First-principles data

| Crystal | Space group | Case | Method | Remark | Result |
|---|---|---|---|---|---|
| Y4Ru3In | P4/mmm | germanium on the indium site (Ge_In), 1 in 4 | PBEsol | - | DOS within ~0.4 eV of E_F 0.561 states/eV per atom |
| ScHfIr2 | - | (100)-oriented film, about 9 Å thick ({110} on the underlying cubic axes), with Cu for the outermost Ir | HSE06 | doubtful | DOS within ~0.2 eV of E_F 0.562 states/eV per atom |
| FePd6Au5 | Cmmm | (010) surface, 6.0 Å film | PBEsol+DMFT | - | maximum long-time d-shell magnetic moment in the paramagnetic phase 3.159 μB; largest unscreened (instantaneous) d-shell local moment 3.243 μB |
| Cr3Si-type Mo3Al | - | zinc on the aluminum site (Zn_Al), 1 in 8 | r2SCAN+D3(BJ) | - | DOS within ~0.4 eV of E_F 0.401 states/eV per atom |
| Sr2ZnPAs | - | (100)-oriented film, about 14 Å thick (on the ordered crystal's own axes), with Sb for the outermost P | HSE06 | - | calculated bandgap energy 0.00 eV |
| Mg2Ga | P-62m | - | HSE06 | - | DOS within ~0.4 eV of E_F 0.275 states/eV per atom |
| Ag2CuPS4 | I-4 | (100) surface, 5.5 Å film | HSE03 | - | ionization potential (IP) 6.04 eV |
| CoNi | Pnma | (100) surface, 8.5 Å film | PBEsol | - | magnetic moment 1.21 μB per atom |
| MoCoPt14 | P4/mmm | neutral Pt vacancy (site 3 of 5), 32-atom cell | PBEsol | doubtful | net spin magnetic moment per cell 6.372 μB |
| orthorhombic perovskite LuCoO3 | - | (100) surface, 5.4 Å film | r²SCAN | - | average nearest-neighbor distance ⟨d_NN⟩ 1.909 Å; film thickness measured between the outermost atomic centers 4.612 Å; minimum interatomic distance 1.838 Å |
| Hf3Mn2Pd | P4/mmm | (110) surface, 9.0 Å film | BEEF-vdW | - | DOS within ~0.2 eV of E_F 1.028 states/eV per atom; electron spin polarization in an energy window around E_F -14.41 % |
| In2GaP2Sb | Imm2 | (010) surface, 12.5 Å film | r²SCAN | - | ionization potential (IP) 4.78 eV |
| Pd2Ni | I4/mmm | (100) surface, 6.8 Å film | HSEsol | doubtful: it includes the strain energy of another functional's geometry | surface energy 1.73 J/m2 |
| D019 Fe3Ge | - | (10-10) surface, 8.8 Å film | HSE06 | doubtful: it includes the strain energy of another functional's geometry | surface energy 1.34 J/m2 |
| BaAsF | Cmcm | (001) surface, 6.5 Å film | r²SCAN | - | electron affinity χ 3.10 eV |
| TiWNi2Si2 | P21/m | (100) surface, 12.1 Å film | OFR2 | - | electron work function 2.93 eV |
| ordered In0.5Ga0.5S0.5Te0.5 | P-3m1 | free-standing 2D crystal, 1 layer | LDA | doubtful | electron affinity χ 5.17 eV |
| CoPt3 | - | (111)-oriented film, about 11 Å thick, with Ti for the outermost Co | HSE03 | - | magnetic moment 0.52 μB per atom |
| BaAu2In | R-3m | La substituting for Ba, 1 in 8 | SG4 | - | DOS within ~0.4 eV of E_F 0.592 states/eV per atom |
| LaZnSi | I41md | (110) surface, 6.0 Å film | AM05 | - | electron work function 2.98 eV |
| ZrSnSe4 | Cmc21 | free-standing 2D crystal, 1 layer | PET-MAD-S 1.6+D3(BJ) (machine-learned potential) | - | cleavage energy E_cl 0.32 J/m2 |
| Y3Ag2In | P4/mmm | - | HSE03 | - | calculated bandgap energy 0.00 eV |
| CrPt6In | P4/mmm | - | PBEsol+DMFT | - | maximum long-time d-shell magnetic moment in the paramagnetic phase 3.257 μB; largest unscreened (instantaneous) d-shell local moment 3.565 μB |
| InAl3P3As | Pm | - | PBEsol+D3(BJ) | - | m_h* (harmonic average over directions) 0.355 m₀ |